DFT results

non-crystalline SiO2 with 4.1 surface OH groups per square nanometer, hexanethiol adsorbed, slab cell with a surface area of 1.45 nm² | ωB97M-V//r²SCAN+rVV10 (remark: not checked against measurements; one patch of a glass that a learned potential made; the slab has a lower form) | molecular adsorption energy (negative if bound): -1.05 eV